crystal & case & theory & shortest bonded Y–F distance [Å] & maximum bond length r_max(Y–F) [Å] & length of the Y–O(aqua) bond [Å] \\
\hline
aqueous species YF5(H2O)²⁻ & octahedral, spin multiplicity 1 & B3LYP-D4/C-PCM with no outer waters & 2.149 & 2.185 & 2.502 \\